| Crystal | Symmetry | Functional | net magnetization [μB/atom] |
|---|---|---|---|
| AlTiO3 | R3c | revPBE | 0.2 |